Computed values

Within CCSD(T)//ωB97X-D3(BJ), the gas-phase ion-pair formation e⁻ + MoCl2(NMe2) → MoCl2⁻ + NMe2⁺ + e⁻ (remark: not checked against measurements; a ground state's spin is unsure; the ion is taken intact, though it has a lower isomer) is found to have a thermochemical threshold at 0 K of 10.01 eV. the gas-phase ion-pair formation e⁻ + GaMe2Cl → GaMe2⁺ + Cl⁻ + e⁻ was studied in CCSD(T)//ωB97X-D3(BJ) (remark: not checked against measurements), where its thermochemical threshold at 0 K equals 7.16 eV.